Simulation summary

H/Si(001)-(2×1), H-covered everywhere but the reaction site, reaction GeCl4(g) → GeCl3* + Cl* (dissociative adsorption) at the two atoms of one dimer (bare Ge and bare Ge), in-plane supercell area 2.36 nm² by r²SCAN+rVV10 -> Ge-Ge distance at the transition state (a bond that the reaction forms) 3.40 Å, Cl-Ge distance at the transition state (a bond that the reaction forms) 2.57 Å, Ge-Cl distance at the transition state (a bond that the reaction breaks) 2.24 Å, lower bound on the transition state's imaginary frequency 87 cm-1
clean Ge(111)-2×2 with adatoms, reaction GeH4(g) → GeH3* + H* (dissociative adsorption; GeH3 goes to the Ge rest atom and H to the Ge adatom) at an adatom and the nearest rest atom (bare Ge and bare Ge), 1.66 nm² cell by r²SCAN+rVV10 -> Ge-Ge distance at the transition state (a bond that the reaction forms) 2.81 Å, H-Ge distance at the transition state (a bond that the reaction forms) 1.89 Å, Ge-H distance at the transition state (a bond that the reaction breaks) 1.81 Å, lower bound on the transition state's imaginary frequency 333 cm-1
otherwise H-terminated Si₀.₇₅Ge₀.₂₅(001)-(2×1), coherently strained to Si (−1.0% strain), reaction Ge2H6(g) → GeH3* + GeH3* (dissociative adsorption) at the two atoms of one dimer (bare Ge and bare Ge), in-plane supercell area 2.36 nm² by r²SCAN+rVV10 (remark: one random arrangement of the alloy) -> Ge-Ge distance at the transition state (a bond that the reaction forms, shorter of two) 2.70 Å, Ge-Ge distance at the transition state (a bond that the reaction forms, longer of two) 3.03 Å, Ge-Ge distance at the transition state (a bond that the reaction breaks) 2.60 Å, lower bound on the transition state's imaginary frequency 188 cm-1